At the HSE06 level, a Ga dangling bond with three N back-bonds plus an added F atom near the interface between HfO2 and GaN(0001) (in the GaN, 0.7 Å away from interface 1 with HfO2, gallium face (0001)) (remark: one site in one model; the site was built around H, so may be tight; a lower structure may be missing; the passivant also bonds to other atoms; not checked against measurements) shows a passivation energy referenced to molecular F2 (negative = exothermic, E_F at mid-gap of GaN) of -3.72 eV and a ΔE_pass for HF → 1/2 H2 passivation (exothermic < 0), E_F at midgap of GaN of -0.81 eV.

At the HISS level, an O vacancy with added 2 F near the interface of SiO2 on Si(001) (model 2) (0.8 Å deep in Si, measured from interface 1) (remark: one site in one model; not checked against measurements) shows a passivation reaction energy referenced to molecular F2 (E_F at Si mid-gap, negative = exothermic) of -7.66 eV and a passivation reaction energy (negative if exothermic) from 2 HF, releasing H2 (Fermi level at mid-gap of Si) of -1.58 eV.

At the HISS level, an O vacancy with added F near the interface of amorphous La2O3 on amorphous SiO2 (6.1 Å into the amorphous La2O3 from interface 1) (remark: one site in one model; a nearby site is lower; a lower state of another sort isn't counted; a lower structure may be missing; includes a wider rearrangement of the stack; not checked against measurements) shows a ΔE_pass relative to F2 molecules, E_F at mid-gap of a-La2O3 (negative = exothermic) of -5.41 eV and a ΔE_pass for HF → passivated defect + 1/2 H2, E_F at midgap of a-La2O3 (negative = exothermic) of -2.36 eV.

At the HSE06 level, a missing oxygen atom with 2 added fluorine atoms near the interface of o-Hf0.5Zr0.5O2(100) on a-SiO2 (1.9 Å deep in a-SiO2, measured from interface 1) (remark: one site in one model; not checked against measurements) shows a passivation energy E_pass (F2-molecule reference, negative = exothermic) at midgap Fermi level of orthorhombic Hf0.5Zr0.5O2 of -7.40 eV and a passivation reaction energy (negative if exothermic) from 2 HF, releasing H2 (Fermi level at mid-gap of orthorhombic Hf0.5Zr0.5O2) of -1.59 eV.